First-principles data

rev-vdW-DF2 predicts that ThTe4 (thorium telluride) (P4/mcc) has an average volume per atom of 37.4 Å^3/atom.
r2SCAN+D4 gives ordered W0.5Mo0.5SeS (P-6m2) an average volume per atom of 19.4 Å^3/atom.